rutile (titanium(IV) oxide), Ag on the Ti site (Ag_Ti), charge -2, spin 1/2, about C2h symmetry, nucleus: Ti with 6 O at 1.87 to 2.05 Å, 3.49 Å from the atom with the most spin, mean of 2 alike
functional: DD-PBE0 on HSE06 geometries
remark: not checked against measurements
quadrupole coupling eQVzz/h of ⁴⁷Ti: -14.3 MHz